First-principles data

PBEsol gives the (100) surface of CdHgZn3Se5 (space group Imm2) (4.1 Å film) a valence band maximum below the vacuum level of 5.5 eV.